Crystal  Case  Theory  Remark  ν̃_harm [cm⁻¹]
α-cristobalite SiO2(101) surface with 4.9 single silanol groups per nm²  band of the Si-O stretch of OH bonded to Si (mixed with the bend of OH bonded to Si; motion of the slab's own bonds; the lower in wavenumber of 2 such; one mode per cell) at the reacting site before the step O-MoOCl3* + H → O-MoOCl2* + HCl (earlier: MoOCl4 binds at O-H and loses Cl as HCl), 1.6 nm² per periodic cell  r2SCAN+rVV10  such values missed their lab check in r2SCAN+rVV10; less sure, as it couples to atoms that were held  880